Pd₃RhNi (Cm); SevenNet-l3i5 (machine-learned potential); formation energy: 0.08 eV per atom
CuAg₃Sb₄S₈ (Pm); GGA-PBEsol; formation energy: -0.23 eV per atom
YScNi2Zn (Imm2); LDA (remark: doubtful: it includes the strain energy of another functional's geometry); formation energy: -0.47 eV per atom
Bi2O2BrI (P4mm); MACE-MPA-0 (machine-learned potential) (remark: doubtful: it includes the strain energy of another functional's geometry); formation energy: -1.22 eV per atom
Co₂PtNi₃Al₆ (P2/m); GGA-PBEsol; formation energy: -0.68 eV per atom
Cd₃HgMg₄S₂Se₆ (Cm); r²SCAN; formation energy: -1.06 eV per atom
Pd4Ni2Si7Ge (Cm); GGA-PBEsol; formation energy: -0.39 eV per atom
Hf₅NbRu₄ (P4/mmm); r2SCAN+rVV10; formation energy: -0.67 eV per atom
CrGaSe₃ (Cmc2₁), isolated sheet, 1-layer slab; rVV10; formation energy: -0.45 eV per atom
Os₂O₂Br₃Cl (C2); r2SCAN+D3(BJ); formation energy: -0.73 eV per atom
LaAlGe₂ (Cmcm); HSE (remark: doubtful: it includes the strain energy of another functional's geometry); formation energy: -0.55 eV per atom
W₃S₇O₂ (Cmmm); GGA-PBEsol; formation energy: -0.32 eV per atom